First-principles data

We ran PBE+D3(BJ) on the wurtzite CdTe (10-10) surface (15.9 Å thick film) (remark: doubtful: it includes the strain energy of another functional's geometry) and found that its surface energy per unit area is 0.34 J m-2. When the hexagonal Mg1 S1 (10-10) surface (P6_3mc) (6.9 Å thick film) is calculated with RPBE (remark: doubtful: it includes the strain energy of another functional's geometry), the surface energy per unit area is 0.58 J m-2. We ran PET-OMat-S (machine-learned potential) on the bcc Fe (1 1 1) surface (Im-3m) (5.7 Å thick film) and found that its surface energy per unit area is 2.77 J m-2. Experimentally, Fe (Im-3m) has a mean surface energy of 1.95 J/m². When the hexagonal S1 Se1 Ti2 (11-20) surface (P-6m2) (9.8 Å thick film) is calculated with r²SCAN, the surface energy per unit area is 1.07 J m-2. We ran PET-OMat-S (machine-learned potential) on the orthorhombic Hf1 N1 Ti1 (1 0 0) surface (Pmn2_1) (4.7 Å thick film) and found that its surface energy per unit area is 2.26 J m-2. We ran GGA-PBEsol on the tetragonal Cd1 Mg1 S2 (1 1 0) surface (P4/mmm) (13.3 Å thick film) and found that its surface energy per unit area is 0.41 J m-2. We ran DFT-LDA on the (10-10) surface of TaN (P-62m) (12.0 Å film) and found that its surface energy per unit area is 3.36 J m-2. When the monoclinic Mo5 W2 (1 0 0) surface (C2/m) (14.0 Å thick film) is calculated with EAM (force field), the surface energy per unit area is 3.17 J m-2. When the rhombohedral B2 N1 P1 (11-20) surface (R3m) (5.8 Å thick film) is calculated with revPBE (remark: doubtful: it includes the strain energy of another functional's geometry), the surface energy per unit area is -0.19 J m-2. When the (100) surface of HfNiSi2 (Pmn21) (5.7 Å film) is calculated with GGA-PBE (remark: doubtful: it includes the strain energy of another functional's geometry), the surface energy per unit area is 1.37 J m-2. We ran WC on the monoclinic Ge2 S1 Te1 (0 1 0) surface (Cm) (8.1 Å thick film) (remark: doubtful: it includes the strain energy of another functional's geometry) and found that its surface energy per unit area is 0.36 J m-2. We ran MACE-MPA-0 (machine-learned potential) on the (10-11) surface of NiAl (P6/mmm) (10.5 Å film) and found that its surface energy per unit area is 2.02 J m-2. When the monoclinic Cr3 S4 (0 0 1) surface (C2/m) (5.2 Å thick film) is calculated with GGA-PBE (remark: not the ground state; doubtful: it includes the strain energy of another functional's geometry), the surface energy per unit area is 1.31 J m-2. We ran GGA-PBE on the (100) surface of Pd2GeSi (Pmn21) (3.5 Å film) and found that its surface energy per unit area is 1.01 J m-2. We ran GGA-PBE on the tetragonal Co1 Ir1 Ru2 (1 0 0) surface (I4/mmm) (7.4 Å thick film) and found that its surface energy per unit area is 2.85 J m-2. We ran r²SCAN+SOC on the Pd (1 1 1) surface (13.4 Å thick film) (remark: doubtful: it includes the strain energy of another functional's geometry) and found that its surface energy per unit area is 1.57 J m-2. When Pd (fcc, Fm-3m) is measured, the mean surface energy is 2.1 J/m². When the β-NaFeO2-type MgSiN2 (0 1 0) surface (9.7 Å thick film) is calculated with LAK (remark: doubtful: it includes the strain energy of another functional's geometry), the surface energy per unit area is 2.09 J m-2. We ran GGA-PBE on the cubic Co (0 0 1) surface (Fd-3m) (6.0 Å thick film) and found that its surface energy per unit area is 2.40 J m-2. In experiments on Co (Fm-3m), the mean surface energy is 2.282 J/m² (high temperature, near melting point). When the fluorite-type CoSi2 (1 1 0) surface (Fm-3m) (5.7 Å thick film) is calculated with PET-OMat-S (machine-learned potential), the surface energy per unit area is 1.64 J m-2. We ran GGA-PBE on the (100) surface of GeSiO4 (Pmn21) (8.4 Å film) (remark: doubtful: it includes the strain energy of another functional's geometry) and found that its surface energy per unit area is 1.96 J m-2. When the orthorhombic Cd2 S1 Se1 (1 0 0) surface (Pmn2_1) (4.3 Å thick film) is calculated with PET-MAD-S 1.6+D3(BJ) (machine-learned potential), the surface energy per unit area is 0.45 J m-2. We ran PET-OMat-S (machine-learned potential) on the (110) surface of WMoSi4 (P4/mmm) (6.8 Å film) and found that its surface energy per unit area is 2.04 J m-2. We ran GGA-PBEsol on the orthorhombic Cl4 Mg1 Na2 (1 0 0) surface (Pbam) (6.9 Å thick film) and found that its surface energy per unit area is 0.33 J m-2. When the trigonal Al1 Ga3 N4 (11-20) surface (P3m1) (6.3 Å thick film) is calculated with MACE-MPA-0 (machine-learned potential), the surface energy per unit area is 1.66 J m-2.